Relaxed structures from a DFT study of Ru on Al's site in Al7BN8 (Cm)

They can include metastable forms and reference structures, such as a clean host or a free molecule. Learned potentials proposed many of the starting structures, and made any amorphous part.

A periodic cell (Al41B6N48Ru, charge -2, atomic moments summing to 0.7 μB), relaxed in r2SCAN with forces of up to 0.30 eV/Å left:
96
Lattice="9.7657 0 0.0055 4.8829 -9.1373 0.0027 -0.0177 0 -10.5579" pbc="T T T"
Al 4.988 -0.011 -10.553
Al 5.033 -6.07 -10.55
N 12.881 -6.091 -10.515
Al 9.868 -3.051 -10.535
Al 4.864 -3.031 -10.542
N 7.999 -3.029 -10.517
Al 2.472 -1.455 -9.71
N 10.356 -1.496 -9.66
N 5.452 -7.597 -9.638
N 10.27 -7.594 -9.586
Al 12.208 -7.568 -9.63
Al 2.473 -4.6 -9.636
Al 7.358 -4.574 -9.636
N 10.352 -4.598 -9.623
N 5.47 -4.522 -9.624
N 5.505 -1.532 -9.623
Al 7.375 -1.538 -9.645
Ru 7.575 -7.537 -9.387
Al 4.934 -7.578 -7.882
Al 4.945 -4.567 -7.853
Al 9.806 -1.536 -7.888
N 3.028 -1.411 -7.876
N 12.766 -7.472 -7.787
N 3.023 -4.682 -7.79
Al 9.814 -4.552 -7.849
N 7.905 -4.381 -7.767
N 7.91 -1.625 -7.805
Al 4.951 -1.489 -7.848
Al 9.832 -7.649 -7.749
B 7.218 -9.116 -7.548
N 7.986 -7.882 -7.366
N 0.813 -0.006 -7.1
N 5.53 -6.081 -6.994
Al 7.382 -6.107 -7.003
N 10.58 -6.074 -6.991
B 12.214 -6.071 -6.986
Al 2.495 -3.016 -6.986
N 5.692 -3.029 -7.013
B 7.345 -3.038 -7.004
N 10.421 -3.028 -7.001
Al 12.279 -9.134 -6.95
N 5.557 -0.027 -6.91
N 12.765 -6.072 -5.402
N 7.88 -3.011 -5.419
Al 5.118 -9.125 -5.279
Al 4.894 -6.07 -5.279
N 3.14 -3.024 -5.256
Al 5.021 -3.012 -5.253
Al 9.772 -3.032 -5.279
Al 9.757 -9.132 -5.158
N 12.971 -9.119 -5.247
Al 9.893 -6.074 -5.233
N 8.022 -6.043 -5.245
N 3.115 -0.003 -4.793
N 5.511 -7.556 -4.366
Al 12.307 -7.627 -4.362
N 5.499 -4.566 -4.367
Al 2.515 -4.529 -4.37
Al 7.382 -4.546 -4.391
N 10.406 -4.522 -4.358
Al 7.43 -1.472 -4.354
N 10.446 -7.592 -4.336
Al 7.405 -7.53 -4.299
Al 2.509 -1.579 -4.259
N 10.385 -1.554 -4.346
N 5.572 -1.516 -4.322
Al 4.966 -7.598 -2.588
Al 9.837 -7.572 -2.576
N 7.94 -4.586 -2.595
Al 9.842 -4.556 -2.581
Al 4.962 -4.533 -2.583
Al 4.952 -1.525 -2.569
Al 9.853 -1.499 -2.565
N 12.824 -7.726 -2.513
N 7.924 -7.372 -2.488
N 3.052 -4.457 -2.528
N 3.035 -1.737 -2.455
N 7.944 -1.364 -2.497
Al 7.406 -9.094 -1.768
N 5.687 -6.057 -1.768
N 5.559 -9.112 -1.738
N 10.608 -9.114 -1.739
B 12.239 -9.117 -1.723
N 10.442 -6.07 -1.702
Al 12.28 -6.084 -1.692
B 7.355 -6.048 -1.739
B 2.475 -3.036 -1.686
N 5.553 -3.029 -1.698
Al 7.396 -3.022 -1.695
N 10.592 -3.04 -1.722
N 7.86 -5.905 -0.312
N 12.755 -9.108 -0.108
N 2.981 -3.074 -0.105
N 3.195 -0.096 -0.115
Al 4.923 -9.1 -0.003
Al 9.692 -6.078 -0.005

A periodic cell (Al41B6N48Ru, charge -5), relaxed in r2SCAN with forces of up to 0.29 eV/Å left:
96
Lattice="9.7657 0 0.0055 4.8829 -9.1373 0.0027 -0.0177 0 -10.5579" pbc="T T T"
Al 9.923 -9.097 -10.513
Al 5.059 -6.086 -10.53
N 7.983 -3.088 -10.487
Al 9.845 -3.1 -10.521
Al 4.862 -3.036 -10.533
Al 9.666 -6.218 -10.405
N 5.032 -7.684 -9.679
Al 12.546 -7.592 -9.653
Al 7.364 -1.571 -9.655
N 10.377 -1.533 -9.671
Al 2.497 -1.435 -9.727
N 10.674 -7.657 -9.65
Al 2.466 -4.606 -9.639
N 10.366 -4.61 -9.614
N 5.468 -4.518 -9.617
N 5.501 -1.548 -9.625
Al 7.373 -4.727 -9.533
Ru 7.595 -7.329 -9.252
Al 9.731 -7.578 -7.964
Al 5.034 -7.538 -7.885
Al 9.759 -4.595 -7.86
Al 9.798 -1.536 -7.902
N 3.015 -1.412 -7.892
Al 4.943 -1.445 -7.858
N 3.035 -4.654 -7.794
Al 4.954 -4.543 -7.846
N 7.909 -1.549 -7.814
N 12.84 -7.408 -7.702
N 7.885 -4.235 -7.698
B 7.211 -9.086 -7.526
N 7.969 -7.942 -7.176
Al 7.392 -6.107 -7.135
N 0.787 -0.022 -7.092
N 10.422 -9.102 -6.962
Al 12.255 -9.052 -6.974
N 10.606 -6.072 -6.997
B 12.218 -6.094 -6.997
Al 2.477 -3.013 -7.004
N 5.665 -2.979 -7.001
B 7.343 -2.975 -6.994
N 10.405 -3.037 -7.007
N 5.52 -6.024 -6.947
N 7.871 -2.967 -5.393
Al 5.085 -9.12 -5.291
Al 4.889 -6.053 -5.263
Al 9.88 -6.077 -5.273
N 12.768 -6.053 -5.346
N 8.016 -6.009 -5.275
N 3.12 -3.021 -5.261
Al 5.002 -2.995 -5.253
Al 9.76 -3.037 -5.286
Al 9.736 -9.092 -5.222
N 12.943 -9.105 -5.243
N 3.123 -0.013 -4.745
N 5.51 -7.559 -4.373
Al 2.495 -4.523 -4.36
N 5.494 -4.541 -4.352
Al 7.381 -4.533 -4.41
N 10.389 -4.525 -4.351
N 10.377 -1.551 -4.357
Al 7.399 -1.456 -4.357
N 10.434 -7.582 -4.34
Al 12.292 -7.612 -4.35
Al 7.412 -7.516 -4.346
Al 2.499 -1.581 -4.252
N 5.544 -1.491 -4.336
Al 4.974 -7.61 -2.588
Al 9.833 -7.58 -2.571
N 7.933 -4.591 -2.615
Al 9.824 -4.596 -2.557
Al 4.954 -4.546 -2.571
Al 4.939 -1.524 -2.57
Al 9.847 -1.527 -2.577
N 12.834 -7.731 -2.516
N 7.917 -7.383 -2.513
N 3.043 -4.463 -2.532
N 3.025 -1.754 -2.456
N 7.939 -1.411 -2.525
N 5.691 -6.073 -1.768
N 0.697 -0.001 -1.769
N 5.722 0.001 -1.762
Al 7.431 -9.091 -1.738
B 7.369 -6.079 -1.731
N 10.418 -6.096 -1.67
Al 12.25 -6.094 -1.68
Al 7.395 -3.063 -1.669
N 10.576 -3.058 -1.717
B 2.472 -3.041 -1.677
N 5.546 -3.036 -1.698
B 7.352 -0.038 -1.713
N 7.877 -5.907 -0.351
N 7.896 -0.098 -0.212
N 2.98 -3.07 -0.115
N 3.243 -0.084 -0.103
N 12.936 -6.011 -0.011
Al 9.779 -0.053 -0.049

A periodic cell (Al41B6N48Ru, charge -3, atomic moments summing to 1.7 μB), relaxed in r2SCAN with forces of up to 0.14 eV/Å left:
96
Lattice="9.7657 0 0.0055 4.8829 -9.1373 0.0027 -0.0177 0 -10.5579" pbc="T T T"
Al 9.912 -9.125 -10.537
Al 5.015 -6.076 -10.544
Al 9.678 -6.135 -10.511
N 12.879 -6.048 -10.542
Al 9.859 -3.068 -10.53
Al 4.86 -3.028 -10.539
N 7.992 -3.042 -10.51
N 5.243 -7.634 -9.667
N 10.363 -1.51 -9.667
Al 2.483 -1.422 -9.711
N 10.455 -7.612 -9.618
Al 12.339 -7.573 -9.641
Al 2.461 -4.594 -9.638
Al 7.372 -4.609 -9.621
N 10.348 -4.604 -9.617
N 5.476 -4.523 -9.629
N 5.508 -1.54 -9.623
Al 7.371 -1.547 -9.648
Ru 7.457 -7.511 -9.316
Al 4.946 -7.582 -7.886
Al 4.953 -4.569 -7.857
Al 4.946 -1.477 -7.853
Al 9.809 -1.535 -7.893
N 3.024 -1.412 -7.887
Al 9.811 -7.629 -7.836
N 12.787 -7.45 -7.751
N 3.03 -4.673 -7.793
Al 9.803 -4.561 -7.849
N 7.913 -1.606 -7.809
N 7.9 -4.346 -7.748
B 7.202 -9.08 -7.591
N 8.007 -7.898 -7.308
N 0.795 -0.013 -7.087
Al 12.269 -9.112 -6.957
N 5.545 -6.078 -6.993
Al 7.41 -6.113 -7.027
N 10.582 -6.074 -6.996
B 12.214 -6.084 -6.989
Al 2.493 -3.008 -6.993
N 5.683 -3.02 -7.012
B 7.343 -3.023 -7.003
N 10.418 -3.031 -7.002
N 5.553 -0.008 -6.936
N 12.771 -6.066 -5.388
N 7.879 -3 -5.413
Al 5.108 -9.128 -5.279
Al 4.902 -6.068 -5.281
N 3.135 -3.021 -5.257
Al 5.015 -3.008 -5.255
Al 9.772 -3.038 -5.28
Al 9.748 -9.117 -5.188
N 12.962 -9.116 -5.246
Al 9.889 -6.079 -5.246
N 8.018 -6.031 -5.245
N 3.117 -0.004 -4.779
N 5.512 -7.56 -4.367
Al 12.305 -7.623 -4.358
N 5.5 -4.56 -4.366
Al 2.512 -4.525 -4.367
Al 7.384 -4.541 -4.39
N 10.404 -4.527 -4.356
Al 7.419 -1.467 -4.357
N 10.446 -7.591 -4.341
Al 7.409 -7.527 -4.301
Al 2.508 -1.578 -4.251
N 10.384 -1.556 -4.348
N 5.562 -1.507 -4.33
Al 4.976 -7.603 -2.583
Al 9.836 -7.576 -2.579
N 7.939 -4.583 -2.597
Al 9.836 -4.572 -2.572
Al 4.964 -4.537 -2.581
Al 4.947 -1.522 -2.571
Al 9.856 -1.509 -2.568
N 12.832 -7.725 -2.514
N 7.922 -7.375 -2.483
N 3.054 -4.456 -2.53
N 7.945 -1.379 -2.509
N 3.033 -1.733 -2.444
N 10.609 -9.122 -1.753
N 5.691 -6.06 -1.758
N 5.571 -9.124 -1.742
Al 7.42 -9.086 -1.73
B 12.236 -9.136 -1.722
B 7.363 -6.062 -1.712
N 10.431 -6.081 -1.692
Al 12.264 -6.082 -1.695
B 2.472 -3.031 -1.679
N 5.549 -3.029 -1.698
Al 7.395 -3.031 -1.689
N 10.586 -3.048 -1.718
N 7.88 -5.907 -0.308
N 7.87 -0.015 -0.152
N 2.976 -3.063 -0.105
N 3.235 -0.056 -0.083
Al 0.009 0 -0.025

A periodic cell (Al104B15N120Ru, charge -1, atomic moments summing to 1.7 μB), relaxed in r2SCAN with forces of up to 0.21 eV/Å left:
240
Lattice="9.7746 -9.1373 5.2844 -9.7746 -9.1373 -5.2844 4.8652 -9.1373 -10.5552" pbc="T T T"
Al 0.061 -22.859 -13.139
Al 0.055 -19.8 -13.133
N -1.85 -19.712 -13.068
Al 0.029 -16.783 -13.079
Al -4.782 -16.744 -13.14
Al 0.04 -13.699 -13.139
N -1.832 -16.984 -12.777
N 0.813 -21.332 -12.29
N 0.658 -18.302 -12.257
N -4.237 -15.224 -12.265
Al -2.393 -15.239 -12.285
N 0.801 -15.229 -12.289
B -2.441 -18.279 -12.187
N 2.973 -21.322 -10.681
N 2.965 -15.23 -10.682
N -1.915 -12.169 -10.668
N -1.921 -18.322 -10.589
Al -4.896 -15.229 -10.556
Al -0.015 -12.179 -10.559
N 3.147 -24.365 -10.543
Al 0.121 -21.328 -10.533
Al -0.024 -18.291 -10.544
N 3.128 -18.274 -10.534
N -1.771 -15.213 -10.524
Al 0.1 -15.226 -10.534
N 3.127 -12.181 -10.539
Al 2.476 -16.785 -9.652
Al 2.482 -13.67 -9.653
Al 2.501 -10.682 -9.652
N 5.505 -25.889 -9.627
Al 2.502 -22.883 -9.648
N 5.486 -22.806 -9.633
N 0.61 -19.785 -9.63
Al 2.488 -19.769 -9.648
N 5.484 -19.819 -9.633
N 0.596 -16.779 -9.642
N -4.282 -16.727 -9.633
Al -2.399 -16.719 -9.644
N 5.485 -16.723 -9.636
N -4.286 -13.725 -9.635
Al -2.405 -13.729 -9.645
N 0.603 -13.677 -9.641
N 5.484 -13.732 -9.636
N 0.615 -10.682 -9.643
N 5.487 -10.633 -9.627
Al 4.958 -22.858 -7.857
Al 0.066 -19.816 -7.856
Al 4.95 -19.786 -7.854
Al 9.832 -19.807 -7.852
Al 4.949 -16.764 -7.859
Al 0.061 -16.74 -7.864
Al 9.839 -16.742 -7.853
Al -4.823 -13.69 -7.859
Al 0.063 -13.714 -7.865
Al 4.95 -13.695 -7.858
Al -4.83 -10.667 -7.862
Al 0.073 -10.642 -7.866
N 3.035 -22.97 -7.8
N 7.909 -22.676 -7.771
N 7.916 -19.909 -7.792
N 3.033 -19.675 -7.804
N 3.031 -16.879 -7.811
N -1.855 -16.622 -7.795
N 7.921 -16.628 -7.797
N -1.855 -13.825 -7.798
N 7.918 -13.845 -7.794
N 3.032 -13.579 -7.811
N -6.744 -10.795 -7.829
N 3.035 -10.781 -7.806
Al 4.958 -10.671 -7.847
N -1.844 -10.531 -7.802
N 3.047 -7.489 -7.798
N 0.656 -21.326 -6.993
Al 2.497 -21.325 -6.985
N 5.696 -21.314 -7.008
B 7.331 -21.311 -6.987
N 10.419 -21.321 -6.992
N 0.813 -18.276 -7.023
B 2.446 -18.278 -7.006
N 5.537 -18.272 -6.993
Al 7.378 -18.27 -6.976
N 10.591 -18.274 -7.009
N -4.07 -15.226 -7.017
B -2.439 -15.226 -6.999
N 0.651 -15.227 -7.005
Al 2.491 -15.229 -6.999
N 5.702 -15.231 -7.017
B 7.335 -15.233 -6.998
N 10.429 -15.231 -6.99
B -7.321 -12.182 -7.006
N -4.235 -12.177 -6.996
Al -2.394 -12.176 -6.986
N 0.816 -12.178 -7.026
B 2.449 -12.173 -7.013
N 5.539 -12.19 -6.989
Al 7.381 -12.199 -6.971
N 5.693 -9.153 -6.981
N -4.052 -9.132 -7.033
B -2.434 -9.132 -7.01
N 0.658 -9.136 -6.99
Al 2.504 -9.133 -6.983
N 2.974 -18.277 -5.414
N 12.768 -18.268 -5.397
N -1.912 -15.227 -5.402
N 7.87 -15.236 -5.398
N -6.798 -12.2 -5.406
N 2.972 -12.171 -5.425
N -1.928 -9.123 -5.396
N 2.976 -6.091 -5.398
N 3.129 -21.324 -5.26
Al 5.006 -21.316 -5.254
Al 0.123 -18.276 -5.264
Al 4.874 -18.274 -5.278
N 8.023 -18.272 -5.252
Al 9.902 -18.272 -5.252
Al -0.013 -15.227 -5.289
N 3.132 -15.225 -5.279
Al 5.009 -15.229 -5.262
Al 9.771 -15.233 -5.274
Al -4.901 -12.178 -5.279
N -1.753 -12.178 -5.263
Al 0.122 -12.175 -5.27
Al 4.872 -12.187 -5.278
N -6.584 -9.26 -5.342
Al -4.756 -9.17 -5.281
Al -9.724 -9.116 -5.275
Al -0.02 -9.13 -5.28
Al 0.113 -6.096 -5.256
N 8.017 -12.198 -5.241
N 3.125 -9.137 -5.25
Al 5.003 -9.143 -5.238
N 0.607 -19.823 -4.364
Al 2.489 -19.832 -4.376
N 5.492 -19.768 -4.354
Al 7.373 -19.757 -4.36
Al -2.39 -16.784 -4.37
N 5.5 -16.776 -4.367
Al 7.379 -16.784 -4.365
N 0.608 -16.725 -4.377
Al 2.491 -16.718 -4.388
N 10.396 -16.726 -4.354
Al 12.285 -16.716 -4.362
N -4.275 -13.68 -4.364
Al -2.394 -13.67 -4.373
N 0.603 -13.724 -4.381
Al 2.484 -13.722 -4.413
N 5.504 -13.684 -4.366
Al 7.38 -13.688 -4.361
N 10.39 -13.738 -4.354
N -4.254 -10.696 -4.351
Al -2.385 -10.694 -4.364
Al -7.274 -10.623 -4.357
N 0.607 -10.629 -4.365
Al 2.491 -10.629 -4.366
N -4.381 -7.59 -4.353
Al -2.448 -7.575 -4.363
N 0.608 -7.639 -4.359
Al 2.491 -7.643 -4.365
N 0.605 -4.548 -4.36
Al 2.49 -4.538 -4.368
N 5.482 -10.7 -4.342
Al 7.365 -10.725 -4.327
Ru -7.008 -7.489 -4.265
Al 0.077 -16.756 -2.593
Al 9.853 -16.764 -2.577
Al 4.95 -16.74 -2.59
N 3.042 -16.627 -2.567
N 3.039 -13.775 -2.609
Al 0.069 -13.682 -2.598
Al 4.951 -13.714 -2.594
Al 9.849 -13.699 -2.577
Al 0.079 -10.67 -2.583
Al 4.946 -10.653 -2.568
Al 0.061 -7.601 -2.585
Al 4.955 -7.625 -2.574
Al 0.069 -4.58 -2.58
N -1.841 -16.877 -2.531
N 7.935 -16.874 -2.523
N -1.845 -13.576 -2.532
N 7.931 -13.585 -2.514
N -1.834 -10.788 -2.523
N 7.922 -10.8 -2.495
N 3.032 -10.523 -2.519
N 3.037 -7.736 -2.52
N -1.864 -7.493 -2.531
N -1.848 -4.695 -2.524
N 3.035 -4.449 -2.524
N 0.808 -15.212 -1.778
B 2.451 -15.161 -1.782
N 0.663 -18.267 -1.728
Al 2.502 -18.262 -1.723
Al -2.367 -15.229 -1.708
N 5.552 -15.23 -1.734
Al 7.386 -15.231 -1.706
N 10.593 -15.232 -1.727
B 12.23 -15.232 -1.713
B -2.424 -12.187 -1.722
N 0.663 -12.18 -1.72
Al 2.506 -12.181 -1.706
N 5.706 -12.188 -1.73
B 7.338 -12.189 -1.704
Al -2.377 -9.148 -1.702
N 0.82 -9.131 -1.738
B 2.453 -9.132 -1.719
N 5.542 -9.139 -1.711
Al 7.383 -9.138 -1.701
B -2.439 -6.091 -1.721
N 0.655 -6.094 -1.718
Al 2.498 -6.091 -1.703
Al -2.381 -3.045 -1.708
N 0.822 -3.046 -1.739
N 2.995 -15.028 -0.355
N 7.867 -12.19 -0.109
N 2.981 -9.131 -0.119
Al 0.183 -15.226 0.012
Al 4.839 -15.196 -0.033
N 8.002 -15.238 0.03
Al 0.009 -12.183 -0.001
N 3.135 -12.165 0.028
Al 5.005 -12.182 0.027
Al 9.765 -12.185 0.006
Al 0.138 -9.135 0.022
Al 4.881 -9.138 0.005
N 8.02 -9.138 0.024
Al -0.001 -6.089 0
N 3.139 -6.094 0.022
Al 5.015 -6.091 0.025
Al 0.141 -3.04 0.023
Al 2.507 -13.698 0.914
N 5.495 -13.73 0.924
Al 7.37 -13.742 0.918
Al 2.5 -10.688 0.918
N 5.505 -10.633 0.924
Al 7.384 -10.628 0.917
Al 2.501 -7.581 0.915
N 5.503 -7.64 0.921
Al 2.501 -4.604 0.914
Al 9.852 -10.645 2.704
N 7.934 -10.535 2.759
B 7.36 -9.133 3.564

A periodic cell (Al104B15N120Ru, charge +1), relaxed in r2SCAN with forces of up to 0.12 eV/Å left:
240
Lattice="9.7746 -9.1373 5.2844 -9.7746 -9.1373 -5.2844 4.8652 -9.1373 -10.5552" pbc="T T T"
Al 0.059 -22.858 -13.137
Al 0.062 -19.791 -13.132
N -1.862 -19.671 -13.076
Al 0.102 -16.754 -13.101
Al -4.811 -16.742 -13.128
Al 0.062 -13.688 -13.136
N -1.825 -16.878 -12.965
N 0.808 -21.323 -12.292
N 0.653 -18.284 -12.266
N -4.237 -15.224 -12.273
N 0.813 -15.215 -12.284
B -2.466 -18.321 -12.235
Al -2.407 -15.181 -12.23
N 2.966 -21.322 -10.678
N -1.917 -18.284 -10.67
N 2.968 -15.227 -10.676
N -1.917 -12.181 -10.679
Al -4.903 -15.228 -10.555
Al -0.015 -12.18 -10.556
N 3.14 -24.371 -10.534
Al 0.12 -21.324 -10.533
Al -0.013 -18.28 -10.55
N 3.126 -18.274 -10.531
N -1.757 -15.224 -10.521
Al 0.121 -15.223 -10.524
N 3.123 -12.179 -10.534
N 5.517 -25.903 -9.64
Al 2.488 -22.879 -9.645
N 5.486 -22.81 -9.632
N 0.604 -19.775 -9.634
Al 2.485 -19.766 -9.643
N 5.487 -19.822 -9.635
N 0.601 -16.779 -9.637
Al 2.483 -16.784 -9.644
N -4.281 -16.726 -9.641
Al -2.402 -16.72 -9.64
N 5.485 -16.725 -9.636
N -4.28 -13.73 -9.641
Al -2.399 -13.731 -9.635
N 0.604 -13.675 -9.634
Al 2.485 -13.669 -9.644
N 5.486 -13.73 -9.634
N 0.604 -10.682 -9.637
Al 2.483 -10.69 -9.644
N 5.484 -10.634 -9.634
Al 4.942 -22.852 -7.854
Al 0.067 -19.811 -7.856
Al 4.947 -19.784 -7.856
Al 9.832 -19.805 -7.852
Al 4.947 -16.763 -7.858
Al 0.066 -16.74 -7.857
Al 9.832 -16.74 -7.852
Al -4.818 -13.695 -7.862
Al 0.067 -13.716 -7.856
Al 4.947 -13.696 -7.856
Al -4.814 -10.678 -7.872
Al 4.942 -10.678 -7.853
Al 0.07 -10.647 -7.859
N 3.031 -22.97 -7.799
N 7.919 -22.711 -7.795
N 7.913 -19.92 -7.798
N 3.031 -19.673 -7.801
N 3.03 -16.877 -7.801
N -1.851 -16.627 -7.801
N 7.914 -16.626 -7.798
N -1.85 -13.831 -7.797
N 7.915 -13.832 -7.8
N 3.03 -13.579 -7.801
N -6.732 -10.791 -7.813
N 3.031 -10.783 -7.8
N -1.848 -10.535 -7.804
N 3.046 -7.493 -7.804
N 0.654 -21.323 -6.993
Al 2.493 -21.32 -6.984
N 5.701 -21.319 -7.014
B 7.329 -21.306 -6.988
N 10.42 -21.316 -6.988
N 0.816 -18.276 -7.017
B 2.446 -18.275 -7
N 5.538 -18.273 -6.995
Al 7.378 -18.272 -6.979
N 10.585 -18.273 -7.008
N -4.069 -15.229 -7.019
B -2.438 -15.23 -6.998
N 0.654 -15.228 -6.995
Al 2.494 -15.229 -6.986
N 5.701 -15.23 -7.016
B 7.331 -15.231 -6.996
N 10.422 -15.23 -6.987
B -7.321 -12.191 -7.008
N -4.229 -12.182 -6.999
Al -2.387 -12.183 -6.984
N 0.818 -12.181 -7.016
B 2.446 -12.182 -7
N 5.538 -12.185 -6.993
Al 7.378 -12.194 -6.972
N -4.055 -9.138 -7.044
B -2.427 -9.137 -7.018
N 0.651 -9.136 -6.988
Al 2.492 -9.137 -6.982
N 5.702 -9.146 -7.004
N 2.976 -18.275 -5.401
N 12.751 -18.269 -5.39
N -1.908 -15.229 -5.402
N 7.859 -15.23 -5.398
N -6.786 -12.19 -5.407
N 2.975 -12.178 -5.403
N -1.931 -9.134 -5.399
N 2.974 -6.092 -5.4
N 3.132 -21.325 -5.259
Al 5.009 -21.32 -5.257
Al 0.125 -18.275 -5.26
Al 4.877 -18.274 -5.28
N 8.017 -18.272 -5.254
Al 9.892 -18.272 -5.251
Al -0.01 -15.229 -5.281
N 3.132 -15.226 -5.26
Al 5.01 -15.227 -5.26
Al 9.758 -15.229 -5.272
Al -4.885 -12.192 -5.282
N -1.748 -12.186 -5.26
Al 0.129 -12.182 -5.259
Al 4.875 -12.184 -5.277
N -6.578 -9.222 -5.314
Al -4.675 -9.169 -5.284
Al -9.768 -9.143 -5.289
Al -0.018 -9.133 -5.276
N 3.128 -9.136 -5.256
Al 0.118 -6.094 -5.257
N 8.017 -12.185 -5.249
Al 5.002 -9.138 -5.246
N 0.612 -19.823 -4.359
Al 2.492 -19.834 -4.379
N 5.495 -19.772 -4.361
Al 7.377 -19.761 -4.366
Al -2.392 -16.784 -4.37
N 5.495 -16.776 -4.362
Al 7.377 -16.783 -4.366
N 0.612 -16.727 -4.362
Al 2.491 -16.718 -4.38
N 10.38 -16.725 -4.351
Al 12.257 -16.718 -4.36
N -4.271 -13.684 -4.361
Al -2.39 -13.676 -4.369
N 0.611 -13.731 -4.363
Al 2.49 -13.733 -4.38
N 5.496 -13.68 -4.359
Al 7.377 -13.678 -4.363
N 10.382 -13.735 -4.352
Al -7.293 -10.676 -4.354
N -4.259 -10.7 -4.354
Al -2.376 -10.705 -4.359
N 5.492 -10.688 -4.356
Al 7.372 -10.703 -4.351
N 0.606 -10.63 -4.361
Al 2.488 -10.627 -4.367
Ru -7.089 -7.647 -4.353
N -4.34 -7.592 -4.361
Al -2.399 -7.579 -4.366
N 0.605 -7.639 -4.359
Al 2.488 -7.646 -4.365
N 0.607 -4.546 -4.361
Al 2.489 -4.537 -4.367
Al 0.067 -16.763 -2.588
Al 9.844 -16.763 -2.573
Al 4.96 -16.736 -2.587
Al 0.068 -13.685 -2.588
Al 4.961 -13.715 -2.583
Al 9.843 -13.696 -2.575
Al 0.078 -10.669 -2.58
Al 4.956 -10.646 -2.578
Al 0.067 -7.602 -2.583
Al 4.956 -7.625 -2.577
Al 0.075 -4.582 -2.581
N -1.843 -16.877 -2.524
N 7.928 -16.877 -2.52
N 3.038 -16.623 -2.525
N 3.038 -13.827 -2.532
N -1.844 -13.581 -2.522
N 7.925 -13.579 -2.518
N -1.839 -10.788 -2.52
N 7.923 -10.787 -2.514
N 3.038 -10.532 -2.523
N 3.038 -7.739 -2.522
N -1.86 -7.488 -2.526
N -1.842 -4.691 -2.52
N 3.038 -4.443 -2.521
Al 2.486 -18.282 -1.758
N 0.825 -15.225 -1.754
B 2.433 -15.21 -1.774
N 0.659 -18.275 -1.72
Al -2.378 -15.23 -1.704
N 5.552 -15.229 -1.722
Al 7.393 -15.227 -1.708
N 10.592 -15.23 -1.729
B 12.223 -15.228 -1.712
B -2.427 -12.186 -1.719
N 0.662 -12.182 -1.716
Al 2.5 -12.177 -1.707
N 5.705 -12.183 -1.735
B 7.337 -12.181 -1.715
Al -2.372 -9.145 -1.7
N 0.82 -9.133 -1.738
B 2.453 -9.134 -1.721
N 5.543 -9.136 -1.713
Al 7.384 -9.137 -1.698
B -2.422 -6.081 -1.713
N 0.657 -6.094 -1.717
Al 2.498 -6.092 -1.705
Al -2.38 -3.042 -1.705
N 0.826 -3.046 -1.738
N 3.003 -15.139 -0.181
N 7.867 -12.181 -0.118
N 2.984 -9.132 -0.124
Al 0.149 -15.211 0.007
Al 4.908 -15.198 -0.009
N 8.007 -15.23 0.028
Al -0.002 -12.176 -0.001
N 3.145 -12.169 0.018
Al 5.023 -12.175 0.024
Al 9.766 -12.184 0.007
Al 0.137 -9.136 0.022
Al 4.884 -9.135 0.004
N 8.023 -9.137 0.026
Al 0.003 -6.09 0.001
N 3.142 -6.094 0.018
Al 5.019 -6.094 0.025
Al 0.131 -3.049 0.018
N 5.509 -13.723 0.927
Al 7.392 -13.729 0.92
Al 2.49 -13.626 0.933
Al 2.502 -10.679 0.911
N 5.504 -10.63 0.925
Al 7.384 -10.626 0.917
Al 2.501 -7.581 0.913
N 5.503 -7.64 0.924
Al 2.501 -4.612 0.913
Al 9.844 -10.653 2.701
N 7.932 -10.532 2.763
B 7.348 -9.134 3.562
